{"formula": "BaHg2ZnF8", "sg": "#10", "xc": "r2SCAN meta-GGA", "hole effective mass along [101] [m_e]": 2.6, "hole mass along the b-axis [m_e]": 3.3, "hole effective mass at 10° from [10−1] [m_e]": 6.9}